DFT results

- C (space group Fd-3m), (110) surface, 15.1 Å film, hydrogen-capped: HSE06@PBE calculated lowest direct bandgap 2.721 eV [experiment: bulk C (diamond, Fd-3m): smallest direct gap = 7.35 eV]
- TiMoC (space group P3m1), neutral V$_{\mathrm{C}}$ center, 27 atoms per supercell: DFT-PBEsol average DOS within approximately ±0.4 eV of the Fermi level 0.674 states/eV per atom
- KFe2As2 (space group I4/mmm): DFT-PBEsol average DOS within approximately ±0.4 eV of the Fermi level 0.770 states/eV per atom, spin polarization ratio near the Fermi energy -54.04 %, maximum atom-resolved spin moment 0.811 Bohr magnetons
- TaSbO$_5$ (space group Pm), neutral V$_{\mathrm{O}}$ center (next to 2 Sb and 1 Ta), 28-atom simulation cell, with respect to the elemental phases: DFT-PBEsol (remark: doubtful) defect formation energy 3.30 eV
- W$_2$S$_3$Se (space group P3m1), neutral V$_{\mathrm{S}}$ center (site 1 of 3), 24-atom simulation cell, with respect to the elemental phases: vdW-DF2 (remark: doubtful: it includes the strain energy of another functional's geometry) defect formation energy 2.43 eV
- MgSiTe3 (space group #160): DFT-r2SCAN average DOS within approximately ±0.4 eV of the Fermi level 0.473 states/eV per atom
- Sn$_2$ZnO$_3$ (space group P2$_1$/m): PBE+D3(BJ) volume 17.3 A^3/atom
- Ge$_2$SSe, 2D form: HSE06@PBE electron affinity χ 3.04 eV